Task: estimate the EAM (force field) result for tetragonal Ag$_2$Cu$_3$ (space group #129) (remark: doubtful: it relaxed to a cell whose proportions differ from the given one's by over 8%).
Answer: volume per atom 14 Å^3/atom

Q: What does DFT (r2SCAN) give for a Sn substitutional (Sn$_{\mathrm{Al}}$) in hcp aluminum (space group #194) (on 1 of 48 sublattice sites) (remark: doubtful)?
A: The substitution energy is 1.2 eV.

Task: estimate the MACE-MPA-0 (machine-learned potential) result for Bi substituting for S (site 2 of 2) in a sheet of Sn3S5Se (1 in 20).
Answer: substitution energy 1.5 eV

Task: estimate the DFT (r2SCAN) result for a substitutional Sb impurity at the Se site (Sb$_{\mathrm{Se}}$) (next to 1 Hg and 3 Mg) in orthorhombic MgHgSe$_2$ (space group #31) (on 1 of 16 sublattice sites).
Answer: cell length a 4.333 Å, unit-cell parameter b 8.540 Å, c 6.107 Å, mean dopant–neighbour distance over the 4 closest atoms 2.758 Å and ΔV/V (per-atom volumes) 1.504 %

Q: What does hybrid DFT (HSE06) give for the (110) surface plane of cubic VMnAl$_2$ (space group #216) (8.3 Å thick film) (remark: doubtful)?
A: The magnetization M is 0.3 Bohr magnetons per atom.

Task: estimate the hybrid DFT (HSE06) result for the (110) surface plane of monoclinic BaMnAs$_2$O$_8$ (space group #12) (8.9 Å thick film) (remark: not the ground state).
Answer: theoretical band gap E$_g$ 3.4 eV

Task: estimate the DFT (r2SCAN) result for a substitutional Cu impurity at the Co site (Cu$_{\mathrm{Co}}$) in rhombohedral Co$_3$NiAs$_3$S$_5$ (space group #146) (on 1 of 6 sublattice sites).
Answer: substitution energy 0.8 eV

Task: estimate the MS-PBEl result for monoclinic Cd$_2$Sn$_2$PSb$_3$ (space group #5).
Answer: formation energy from the elements 0.0 eV/atom

Q: What does DFT (r2SCAN) give for the (100) surface plane of tetragonal CaAgAsO$_4$ (space group #82) (5.6 Å thick film)?
A: The theoretical band gap E$_g$ is 3.2 eV.

Task: estimate the DD-PBE0 result for neutral C on the Sn site (C$_{\mathrm{Sn}}$) in orthorhombic SnSi$_5$C$_6$ (space group #25) (supercell of 72 atoms).
Answer: theoretical widest gap in the density of states around E$_F$ 1.983 eV and theoretical HOMO-LUMO gap 1.983 eV

Q: What does DFT (r2SCAN) give for a substitutional Cl impurity at the N site (Cl$_{\mathrm{N}}$) (site 2 of 3) in tetragonal Ti$_8$N$_4$O (space group #115) (on 1 of 8 sublattice sites)?
A: The cell length a is 4.258 Å, the c is 8.662 Å, the mean dopant–neighbour distance over the 6 closest atoms is 2.343 Å and the ΔV/V (per-atom volumes) is 4.992 %.

Q: What does HISS give for the (110) surface plane of monoclinic Mn$_3$Fe$_4$ (space group #12) (7.6 Å thick film)?
A: The theoretical band gap E$_g$ is 0.0 eV.

Q: What does DFT (r2SCAN) give for Sc3ZrO (space group Cm)?
A: The formation energy from the elements is -1.3 eV/atom.

Q: What does DFT (PBEsol) give for a neutral vacancy on the Ta sublattice (V$_{\mathrm{Ta}}$) (next to 8 Ta) in tetragonal Ti$_2$Ta$_5$ (space group #139) (supercell of 35 atoms)?
A: The mean density of states in a window of roughly ±0.4 eV centred on E$_F$ is 1.437 states/eV per atom.

Task: estimate the DFT (r2SCAN) result for rhombohedral Fe$_4$Ni (space group #166).
Answer: volume per atom 12 Å^3/atom

Task: estimate the DFT (r2SCAN) result for the (100) surface of SrPtAgGa2 (space group P4/nmm) (6.6 Å film).
Answer: average nearest-neighbor distance ⟨d$_{NN}$⟩ 2.660 Å, film thickness (nucleus to nucleus) 4.742 Å and shortest interatomic distance 2.458 Å

Task: estimate the rev-vdW-DF2 result for the (100) surface plane of orthorhombic InGaPSb (space group #25) (6.3 Å thick film) (remark: doubtful: it includes the strain energy of another functional's geometry).
Answer: surface energy σ 0.6 J/m²

Task: estimate the EV93 result for the (101) surface plane of tetragonal Ti$_5$AlPb$_2$ (space group #140) (11.6 Å thick film).
Answer: vacuum work function 3.4 eV

Q: What does rVV10+SOC give for rhombohedral manganese disulfide (space group #166)?
A: The mean density of states in a window of roughly ±0.2 eV centred on E$_F$ is 0.288 states/eV per atom, the largest single-site spin moment (m$_{max}$) is 2.857 Bohr magnetons and the maximum absolute local orbital moment is 0.001 Bohr magnetons.
In the lab, MnS2 (Pa-3) shows an ordered moment of 5 μB (for Mn, 4.2 K).

Task: estimate the DFT (PBEsol) result for the (110) surface plane of cubic dimanganese arsenide (space group #216) (7.7 Å thick film) (remark: doubtful).
Answer: average nearest-neighbor distance ⟨d$_{NN}$⟩ 2.331 Å, film thickness (nucleus to nucleus) 6.088 Å and shortest interatomic distance 2.274 Å

Q: What does HISS give for Sc3CoZn2 (space group P4/mmm)?
A: The theoretical band gap E$_g$ is 0.0 eV.

Q: What does DFT (r2SCAN) give for the (100) surface plane of monoclinic Zr$_3$Cr$_2$N$_5$ (space group #12) (13.1 Å thick film)?
A: The magnetization M is 0.6 Bohr magnetons per atom.

Q: What does DFT (LDA) give for a substitutional Sc impurity at the Hf site (Sc$_{\mathrm{Hf}}$) in orthorhombic hafnium oxide (space group #29) (on 1 of 8 sublattice sites) (remark: doubtful: it includes the strain energy of another functional's geometry)?
A: The substitution energy is 2.7 eV.

Q: What does hybrid DFT (HSE06) give for the (010) surface plane of orthorhombic MgVO$_3$ (space group #63) (5.1 Å thick film)?
A: The surface energy σ is 0.8 J/m².

Q: What does DFT (LDA) give for tetragonal Nb$_2$Au (space group #140)?
A: The mean density of states in a window of roughly ±0.4 eV centred on E$_F$ is 1.043 states/eV per atom.

Q: What does hybrid DFT (HSE06) give for the (010) surface plane of orthorhombic Ta$_6$W$_5$Mo (space group #71) (13.6 Å thick film)?
A: The vacuum work function is 4.9 eV.

Task: estimate the PET-OMat-S (machine-learned potential) result for monoclinic Mn$_3$Al$_9$Ga (space group #8) (dopants close together).
Answer: E$_{int}$ of the pair (< 0 for attraction) -0.019 eV

Task: estimate the hybrid DFT (HSE06) result for the (100) surface plane of orthorhombic YAsO (space group #44) (3.9 Å thick film) (remark: doubtful: it includes the strain energy of another functional's geometry).
Answer: surface energy σ 0.7 J/m²

Q: What does hybrid DFT (HSE06) give for a substitutional Pb impurity at the In site (Pb$_{\mathrm{In}}$) in tetragonal MgInAlTe$_4$ (space group #82) (on 1 of 5 sublattice sites) (remark: doubtful: it includes the strain energy of another functional's geometry)?
A: The substitution energy is 1.3 eV.

Task: estimate the DFT (r2SCAN) result for the (110) surface of Y4Ag3Zn (space group P4/mmm) (7.5 Å film).
Answer: surface energy σ 1.1 J/m²

Q: What does r2SCAN+SOC give for a neutral vacancy on the Ge sublattice (V$_{\mathrm{Ge}}$) (site 2 of 4) in trigonal calcium digermanide (space group #164) (supercell of 36 atoms)?
A: The mean density of states in a window of roughly ±0.4 eV centred on E$_F$ is 0.185 states/eV per atom.

Q: What does r2SCAN+SOC give for the (100) surface plane of tetragonal V$_8$Ir (space group #139) (8.9 Å thick film)?
A: The theoretical band gap E$_g$ is 0.0 eV.